Computed values

Compound, Symmetry, Case, Theory, Result
rhombohedral Y2Sc2InN5, R3m, (0001) in-plane biaxial strain of +0.5%, GGA-PBEsol, unit-cell edge length a 3.331 Å; c 39.92 Å; ρ_calc 5.878 g/cm³; nearest-neighbor distance averaged over all atoms 2.319 Å; shortest N–neighbor distance in the first coordination shell 2.259 Å; first-shell N bond distance (max.) 2.405 Å
tetragonal Li2Be2CTe, P4mm, -, GGA-PBE, formation energy -0.09 eV per atom